Computed values

Q: What does r²SCAN+rVV10 give for the removal of one surface atom as HfF4(g) on initially clean HfN(100) after adsorption of 7.4 F atoms per nm² (surface unit cell of 0.81 nm²) (remark: not checked against measurements; an upper bound; r2SCAN+rVV10's magnetism here may be an artefact)?
A: The energy of removal at the most favourable site found, using surface ligands where any are needed is 4.96 eV.

Task: estimate the GGA-PBEsol result for NiGe (nickel germanide) [Pnma, No. 62] (MnP prototype, b < a < c setting, pure shear stress on (010) along [100], other strains free to relax) (remark: the same calculation in r2SCAN missed its lab check).
Answer: ideal shear strength (first maximum of the true stress) 13.8 GPa

Q: What does PBEsol ΔSCF on r²SCAN+rVV10 geometries give for an F atom (bonded to Hf; one of 2 alike) of intact adsorbed HfF4 on ZrO₂(-111) (monoclinic, hydroxylated, bridging OH at 4.5 nm⁻²) (areal coverage of 0.75 per square nanometer) (remark: not checked against measurements; a bond of the surface opens)?
A: The ΔBE(F 1s) vs. F bonded to Hf in HfF₄(g) is -3.03 eV.

Task: estimate the GGA-PBEsol result for In impurity at the bcc Mo Σ7 (321)[-111] symmetric tilt GB (0.93 nm² per solute atom) (remark: the same calculation in r2SCAN missed its lab check).
Answer: solute segregation energy to the lowest-energy site from a substitutional site in bulk Mo (negative if bound) -0.91 eV

Q: What does r²SCAN+rVV10 give for the reaction HCl(g) → HCl(surface, split or whole) on restructured, hydroxylated tetragonal-phase SrTiO₃(001) slab, SrO-terminated, with OH bridging pairs of Sr and lattice OH, with 1.7 HCl per square nanometre adsorbed (surface unit cell of 1.21 nm²) (remark: not checked against measurements; a rebuilt layer, which a real surface needn't reach)?
A: The mean energy change of the reaction on going from zero to this coverage is -2.11 eV and the mean energy change of the reaction on going from 0.8 nm⁻² to this coverage is -2.08 eV.

Task: estimate the HSE result for the V_B-O_N complex in h-boron nitride [P6₃/mmc, No. 194] (at the measured lattice, charge 0, C2v symmetry, atom: the defect's O, with 2 B as neighbours).
Answer: highest local vibrational mode (LVM) frequency with only this atom allowed to move 947 cm^-1

Task: estimate the HSE06//r²SCAN+rVV10 result for the reaction HF(g) → HF(surface, split or whole) on β-Si₃N₄(10-10) terminated with 4.5 NH₂ and 4.5 NH per nm², at an adsorbed HF coverage of 6.0 per nm² (surface unit cell of 1.32 nm²) (remark: not checked against measurements).
Answer: mean energy change of the reaction on going from zero to this coverage -1.24 eV and mean energy change of the reaction on going from 4.5 nm⁻² to this coverage -0.94 eV

Q: What does r²SCAN give for an In atom (bonded to 5 O; to 6 O without the defect; 2.31 Å from the defect) at an O vacancy (charge +2; the missing O was bonded to 2 In, 1 Ga and 1 Zn; nearest metals In at 2.1 Å, Ga at 2.2 Å, In at 2.3 Å, Zn at 2.6 Å and In at 3.2 Å) in amorphous In-Ga-Zn oxide (In:Ga:Zn = 2:3:1) (remark: not checked against measurements; a learned potential made the glass; without the cell's charged background, about 0.2 eV higher per unit of positive charge; with the core hole its sign may differ)?
A: The ΔEB(In 1s, initial state) with respect to the pristine-film In average is 0.00 eV and the initial-state In 1s core-level binding energy shift relative to the same atom in the defect-free structure is 0.23 eV.

Q: What does r²SCAN on HSE06 geometries give for the Sc_Hf-F_O complex in HfO₂ (hafnium oxide) [Pca2₁, No. 29] (charge -1, spin 1/2, on the O site with 3 Hf at a mean 2.10 Å, about C1 symmetry, nucleus: O with 4 Hf at 2.11 to 2.25 Å, 2.25 Å from the atom with the most spin) (remark: this charge is never the stable one; the electron may be partly the host's own; in a test radical the isotropic part was over 25% off the all-electron value)?
A: The ¹⁷O hyperfine coupling (Axx + Ayy + Azz)/3 is -19.3 MHz and the ¹⁷O dipolar hyperfine coupling T (A∥ = a_iso + 2T) is -6.94 MHz.

Task: estimate the PBE0-D3(BJ) on r²SCAN+rVV10 geometries result for the reaction Ge-S + NH3 → Ge-NH2 + H-S of one molecule with one Ge-S bond in GeS₂ (amorphous) (site selected as typical, Ge–S distance 2.23 Å, first shell of 4 S for the attacked Ge and 2 Ge for the leaving S, Ge–S–Ge = 109°) (remark: barely checked against measurements; a learned potential made the glass; probably about 0.2 eV too low, to judge by coupled cluster on molecules; a higher saddle may lie on the way).
Answer: ΔE‡ (relative to the separated gas molecule and glass) 0.97 eV and activation energy relative to the molecule's lowest-energy state next to the bond 0.86 eV

Task: estimate the HSE06 on r²SCAN geometries result for an In atom (bonded to 6 O; 3.82 Å from the defect) at an O vacancy (charge +2; the missing O was bonded to 3 In and 1 Ga; nearest metals In at 2.3 Å, Ga at 2.4 Å, In at 2.6 Å, In at 2.8 Å and In at 3.8 Å) in amorphous InGaO_x (In/Ga = 1/1) (remark: such values missed their lab check, which had only other elements; a learned potential made the glass).
Answer: quadrupole coupling constant C_Q of ¹¹⁵In -82 MHz

Q: What does HSE06-D3//r²SCAN+rVV10 give for GeH4 adsorbed on bare wurtzite ZnO(10-10) (coverage 0.75 per nm², reacted: split into GeH3 (on O) and H (on Zn), 1 Ge-H bond opened) (remark: not checked against measurements; other products may be lower)?
A: The reactive adsorption energy relative to the gas-phase molecule (negative = exothermic) is -0.98 eV.

Task: estimate the RPBE on rescaled r²SCAN geometries result for one helium atom introduced into the amorphous TiN structure (no ZPVE, mean of per-cell values) (remark: not checked against measurements; for H in metallic glasses such barriers are mostly above the measured ones; a learned potential made the glass).
Answer: EP per atom, from He gas 3.09 eV and diffusion energy barrier 2.05 eV

Q: What does r²SCAN give for a-InGaZnO (In:Ga:Zn = 1:4:1) with one O atom replaced by F (averaged across sites) (remark: a learned potential made the glass; not checked against measurements; some of the neutral vacancies are shallow in r2SCAN, and may ionise in a larger cell)?
A: The Fermi level, counted upwards from the conduction band minimum, at which the ion takes two electrons and parts into a neutral O vacancy and a distant ion (charge +1) is 0.51 eV.

Task: estimate the r²SCAN result for a V_O filled by one H in amorphous In-W-O, In:W = 5:1 (remark: a learned potential made the glass; not checked against measurements; the RPA puts such levels lower in energy; single trapped electrons weren't searched, and may be lower in hybrids; some of its traps are shallow in r2SCAN, and may ionise in a larger cell).
Answer: SD of the (+1/-1) CTL over sites 0.21 eV and σ of ε(+1/-1) over sites, after any downhill hop at each charge 0.23 eV

Task: estimate the RPBE//r²SCAN+rVV10 result for diamond(111), with one H on each top C atom, after adsorbing 1.1 HF per nm² (0.88 nm² cell) (remark: a rebuilt layer, which a real surface needn't reach; r2SCAN+rVV10 missed its lab check on level shifts; this coverage is unstable against its neighbours, or a lower structure was missed).
Answer: vacuum-level shift ΔE_vac from the unmodified surface, with the slab-interior potential as reference 0.39 eV